Simulation summary

Formula & Symmetry & System & Functional & Remark & Result \\
\hline
amorphous Ga-Zn oxide (Ga:Zn = 1:1) & - & O atom (bonded to 1 Ga and 2 Zn at 1.84 to 1.99 Å), defect-free, quenched sample 3 & HSE06 on r2SCAN geometries & such values missed their lab check; a learned potential made the glass & ¹⁷O quadrupole coupling constant (C_Q) 4.50 MHz \\
ordered Hf0.5Zr0.5O2 & Pc, #7 & Au at the Hf position, M_tot = 1 μ_B at q = 0, M_tot = 0 μ_B at q = -1 & HSE06 & such energies were too low in their lab check & vertical PL energy, conduction band electron captured by the defect at q = 0 2.97 eV; vertical photoionization energy for electron emission from charge state -1 5.23 eV \\
non-crystalline In–Ga–Zn oxide with [In]:[Ga]:[Zn] = 1:4:1 & - & H atom (neighbours Ga at 1.57 Å (which has 4 O); nearest O at 2.34 and 2.44 Å) at interstitial H (charge -1; as H on metal; nearest metals Ga at 1.6 Å, Zn at 2.4 Å, Ga at 2.8 Å, Zn at 2.9 Å and Ga at 3.0 Å) & HSE06 on r2SCAN geometries & such values missed their lab check, which had only other elements; a learned potential made the glass; usually not the lowest form at this charge & ²H C_Q 0.069 MHz; asymmetry ηQ of the quadrupole coupling tensor 0.05 \\
bare θ-TaN(0001), ending in Ta & - & surface Ta atom (bonded to 3 N, and to C of the adsorbate; level with the adsorbate-free surface's top heavy atom) beside reacted HCOOH (split into CH2O (on Ta) and O (on Ta)), coverage 1.12 per nm² & RPBE ΔSCF on r2SCAN+rVV10 geometries & its lab check passed, but had no case like this; the surface is metastable, as it has a lower form; other products may be lower & Ta 4f7/2 relative binding energy (substrate line set to zero) -0.94 eV \\
gaseous ZrCp(NH2)3 & - & name: triamido(cyclopentadienyl)zirconium & binary-encounter-Bethe (BEB) theory on G0W0 levels//ωB97X-D3(BJ) & not checked against measurements & total electron impact ionisation cross-section at 10 eV 0.793 Å²; total electron impact ionisation cross-section at 12 eV 2.41 Å²; total electron impact ionisation cross-section at 15 eV 5.59 Å²; total electron impact ionisation cross-section at 20 eV 11.3 Å²; total electron impact ionisation cross-section at 30 eV 19.0 Å²; total electron impact ionisation cross-section at 50 eV 25.2 Å² \\
O in an interstitial site of the Σ3 (111)[1-10] symmetrical tilt boundary in CsCl-structured IrAl & - & one solute per 0.62 nm² of boundary area & r2SCAN & not checked against measurements; the fracture surfaces are metastable; the host has moments that may be an artifact & Rice-Wang change in work of separation per solute atom, solute at its most stable site on either fracture surface (negative if embrittling) -1.05 eV; segregation-induced change in ideal work of fracture per unit area, solute at its most stable site on either fracture surface -0.27 J/m² \\
Ga2O3 with an amorphous structure & - & O atom (bonded to 3 Ga; to 4 Ga without the defect; 2.87 Å from the defect) at an O vacancy with one H 2.9 Å away (charge -1; as H on metal; the missing O was bonded to 3 Ga; the metals nearest to the vacant site are Ga at 1.3 Å, Ga at 1.6 Å, Ga at 2.6 Å, Ga at 3.5 Å and Ga at 3.5 Å) & r2SCAN & such values missed their lab check; a learned potential made the glass; metals trap two of the electrons & ¹⁷O quadrupole coupling constant (C_Q) 4.83 MHz; asymmetry ηQ of the quadrupole coupling tensor 0.44 \\
hexagonal lanthana & - & Zr–vacancy complex (Zr_{La}–V_{O}), charge -2, spin 3/2, on the O site with 4 La at a mean 2.39 Å, about C3v symmetry, nucleus: La with 6 O at 2.39 to 2.99 Å, with the most spin, mean of 3 alike & r2SCAN on HSE06 geometries & - & site spin magnetisation (Voronoi-cell integration) 0.452 electrons \\